an O vacancy with Mg in place of Hf beside it near the interface of amorphous HfO2 on amorphous SiO2 (0.3 Å into the amorphous HfO2 from interface 1) was studied in HISS (remark: one site in one model; a lower structure may be missing; a hybrid's energy for a metal is a doubtful reference; not checked against measurements), where its passivation reaction energy (negative if exothermic) exchanging atoms with hcp Mg and hcp Hf (Fermi level at mid-gap of amorphous HfO2) equals 1.70 eV.